{"compound": "NbSi", "space_group": "P213", "method": "r2SCAN meta-GGA", "density of states within about 0.2 eV of the Fermi level [states/eV per atom]": 0.416}
{"compound": "Mn2SnNi9", "space_group": "No. 164", "method": "HSE06 hybrid DFT", "net magnetic moment [μB per atom]": 1.1}
{"compound": "TaNbCo3Cu", "space_group": "No. 160", "system": "+1.5% biaxial strain in the (0001) plane", "method": "r2SCAN meta-GGA", "lowest optical phonon at the zone centre (negative if imaginary) [cm⁻¹]": -80.28}
{"compound": "In2AlAs3", "space_group": "P63mc", "method": "evGW0@r²SCAN", "calculated band gap [eV]": 1.1}
{"compound": "BaInGa2Ge", "space_group": "No. 44", "method": "r²SCAN+D3(BJ)", "density of states within about 0.2 eV of the Fermi level [states/eV per atom]": 0.260}
{"compound": "LiZnNO4", "space_group": "No. 82", "method": "MS-PBEl", "mean electron effective mass [electron masses]": 0.59}
{"compound": "Cu2InGaS4", "space_group": "I-42m", "method": "r2SCAN meta-GGA", "lattice constant a [Å]": 5.427, "lattice constant c [Å]": 10.77, "density [g/cm³]": 4.604, "mean distance to the nearest neighbour [Å]": 2.323, "mean distance from S to its 4 nearest neighbours [Å]": 2.347}
{"compound": "RuTiAl", "space_group": "No. 107", "system": "+2.25% shear strain between [110] and [001]", "method": "HSE06 hybrid DFT", "density of states within about 0.2 eV of the Fermi level [states/eV per atom]": 0.174, "spin polarisation near the Fermi level [%]": 94.66, "largest spin moment on one atom [μB]": 0.691}
{"compound": "copper nitride (Cu3N)", "space_group": "No. 182", "method": "GGA-PBEsol", "lowest optical phonon at the zone centre (negative if imaginary) [cm⁻¹]": -47.75}
{"compound": "Ge4Sn2S4TeSe", "space_group": "No. 8", "method": "r2SCAN meta-GGA", "remark": "doubtful: it relaxed to a cell whose proportions differ from the given one's by over 8%; without LO-TO splitting", "highest zone-center phonon frequency [cm⁻¹]": 266}
{"compound": "ZrTiSi", "space_group": "No. 189", "method": "PET-MAD-S 1.6 (machine-learned potential)", "bulk modulus [GPa]": 116}
{"compound": "BaHgPH", "space_group": "No. 129", "method": "PET-MAD-S 1.6 (machine-learned potential)", "elastic constant C44 [GPa]": 25.24, "Poisson's ratio (Hill average)": 0.275, "longitudinal speed of sound in a polycrystal [km/s]": 2.992, "transverse speed of sound in a polycrystal [km/s]": 1.666, "elastic Debye temperature [K]": 196.8}
{"compound": "Nb2PdSi2", "space_group": "Immm", "method": "r2SCAN meta-GGA", "volume [Å³ per atom]": 15}
{"compound": "AlB4N5", "space_group": "No. 119", "system": "+2% uniaxial strain along [110]", "method": "evGW0@r²SCAN", "calculated band gap [eV]": 4.7}
{"compound": "Cs2NaIrCl6", "space_group": "P-3m1", "method": "GW (G0W0@HSE06)", "calculated smallest direct gap [eV]": 5.157}
{"compound": "Mg2Mn5STe6", "space_group": "No. 160", "method": "r2SCAN meta-GGA", "remark": "not the ground state; doubtful", "mean electron effective mass [electron masses]": 3.36}
{"compound": "Y3Ga5O4", "space_group": "C2", "method": "HSEsol", "density of states within about 0.4 eV of the Fermi level [states/eV per atom]": 0.224}
{"compound": "calcium thioaluminate (CaAl2S4)", "space_group": "No. 97", "method": "GGA-PBEsol", "shear modulus (Hill average) [GPa]": 25.88, "Young's modulus (Hill average) [GPa]": 64.90, "elastic constant C11 [GPa]": 60.68, "elastic constant C12 [GPa]": 31.46, "elastic constant C13 [GPa]": 20.79}
{"compound": "zinc-blende mercury sulfide", "system": "+2% biaxial strain in the (001) plane", "method": "Stillinger-Weber (force field)", "lowest optical phonon at the zone centre (negative if imaginary) [cm⁻¹]": 342.2}
{"compound": "AgZn2InO4", "space_group": "No. 121", "system": "-3% uniaxial strain along [110]", "method": "r2SCAN meta-GGA", "mean transverse strain [%]": 1.070}
{"compound": "Ni4AlGe3", "space_group": "No. 229", "method": "mBEEF", "formation energy [eV per atom]": -0.3}
{"compound": "Y3ZnHgIn", "space_group": "No. 139", "method": "HSE06 hybrid DFT", "calculated band gap [eV]": 0.0}
{"compound": "BSe", "space_group": "Fmm2", "method": "r²SCAN+D3(BJ)", "volume [Å³ per atom]": 16}
{"compound": "B2 CoAl", "space_group": "Pm-3m", "system": "+1% biaxial strain in the (111) plane", "method": "MS2", "density of states within about 0.2 eV of the Fermi level [states/eV per atom]": 0.396, "mean Fermi velocity [10⁵ m/s]": 2.668, "energy relative to the unstrained cell [meV/atom]": 1.329, "mean in-plane stress, positive in tension [GPa]": 4.533}